Computed values

DFT (PBE) predicts that tetragonal V3B2 (100) in P4/mbm (film thickness 8.6 Å) has a density of states N(E) averaged over approximately EF ± 0.2 eV of 0.704 states/eV per atom.